Computed values

Task: estimate the MACE-MPA-0 (machine-learned potential) result for SrPbRu$_{2}$O$_{6}$ [I$\bar{4}$2m] (-2% biaxial strain in the (110) plane).
Answer: elastic strain energy 7.392 meV per atom and avg. in-plane stress (+ = tension) -4.748 GPa

Task: estimate the DFT-PBE result for Ba$_{3}$SrNb$_{2}$O$_{9}$ [P6$_{3}$/mmc] (-2.25% biaxial strain in the (0001) plane, other dimensions held).
Answer: elastic strain energy 12.35 meV per atom and avg. in-plane stress (+ = tension) -5.193 GPa

Q: What does DFT-PBEsol give for InWO$_{3}$ [Pm$\bar{3}$m] (+0.75% uniaxial strain along [001])?
A: The elastic strain energy is 0.748 meV per atom and the stress along the uniaxial loading direction (positive for tension) is 2.421 GPa.

Q: What does EAM (force field) give for Pt2NiCu3 [P-3m1] (+2% biaxial strain in the (0001) plane, other dimensions held)?
A: The elastic strain energy is 10.63 meV per atom and the avg. in-plane stress (+ = tension) is 6.490 GPa.

Task: estimate the MACE-MPA-0 (machine-learned potential) result for Ruddlesden-Popper Sr2HfO4 [I4/mmm] (-1.6% biaxial strain in the (100) plane).
Answer: elastic strain energy 7.294 meV per atom and avg. in-plane stress (+ = tension) -4.856 GPa

Task: estimate the DFT-PBEsol result for lithium niobate [P2$_{1}$/c] (-0.75% uniaxial strain along [100]).
Answer: elastic strain energy 0.127 meV per atom and stress along the uniaxial loading direction (positive for tension) -0.440 GPa

Q: What does SevenNet-l3i5+D3(BJ) (machine-learned potential) give for indium nitride (+1% biaxial strain in the (11-20) plane, other dimensions held)?
A: The elastic strain energy is 2.881 meV per atom and the avg. in-plane stress (+ = tension) is 2.866 GPa.

Q: What does MACE-MPA-0+D3(BJ) (machine-learned potential) give for HgCd$_{7}$S$_{6}$Te$_{2}$ [P3m1] (-1% biaxial strain in the (0001) plane)?
A: The elastic strain energy is 1.257 meV per atom and the avg. in-plane stress (+ = tension) is -0.732 GPa.

Q: What does SevenNet-0 (machine-learned potential) give for AuCuSn$_{2}$ [Imm2] (+1% biaxial strain in the (010) plane)?
A: The elastic strain energy is 1.161 meV per atom and the avg. in-plane stress (+ = tension) is 0.862 GPa.

Task: estimate the rev-vdW-DF2 result for MoCrS$_{2}$Se$_{2}$ [P3m1] (-1.2% biaxial strain in the (0001) plane).
Answer: elastic strain energy 3.927 meV per atom and avg. in-plane stress (+ = tension) -2.820 GPa

Task: estimate the LAK result for BaCaMg$_{4}$As$_{4}$ [P2/m] (-2.4% biaxial strain in the (001) plane).
Answer: elastic strain energy 10.75 meV per atom and avg. in-plane stress (+ = tension) -2.891 GPa

Task: estimate the PET-OMAD-S (machine-learned potential) result for alpha-gallium oxide (+2% uniaxial strain along [0001], other dimensions held).
Answer: elastic strain energy 3.935 meV per atom and stress along the uniaxial loading direction (positive for tension) 6.379 GPa

Task: estimate the PET-OMAD-S (machine-learned potential) result for a 2D form of Ge$_{4}$P$_{2}$BrCl (+6% uniaxial strain in its plane, at right angles to a shortest lattice vector, other dimensions held).
Answer: elastic strain energy 7.247 meV per atom and uniaxial stress (tension positive) 1.763 N/m

Task: estimate the PET-OMat-S (machine-learned potential) result for Ba$_{2}$TiTaO$_{6}$ [P4/mmm] (+2.4% uniaxial strain along [001], other dimensions held).
Answer: elastic strain energy 5.525 meV per atom and stress along the uniaxial loading direction (positive for tension) 5.107 GPa

Q: What does SevenNet-0 (machine-learned potential) give for Hf$_{3}$ZrN$_{4}$ [Cmmm] (-1% biaxial strain in the (001) plane)?
A: The elastic strain energy is 2.778 meV per atom and the avg. in-plane stress (+ = tension) is -3.786 GPa.

Task: estimate the MACE-MPA-0 (machine-learned potential) result for layered Li2MnO3 [C2/m] (-1.5% biaxial strain in the (001) plane).
Answer: elastic strain energy 4.259 meV per atom and avg. in-plane stress (+ = tension) -5.390 GPa